Calculated properties

Formula  Symmetry  Case  Method  Ionization energy [eV]
CaZrNi2Sb2  R3m  (11-20) surface, 4.3 Å film  DFT (r2SCAN)  3.6